Calculated properties

BaMgAgBi2 in I-4m2; r²SCAN+rVV10; B_0: 43 GPa
Pd7InP2 in I4/mmm; r²SCAN; hyperbolic bandwidth: 0.00 eV; ⟨ε_2^inter⟩ (800–2500 nm): 34